Calculated properties

Ruthenium replacing cobalt in NiCoTiSi$_6$ (P3m1, No. 156) (1 in every 4 substituted) was studied in DFT-r2SCAN, where its substitution energy equals 0.67 eV.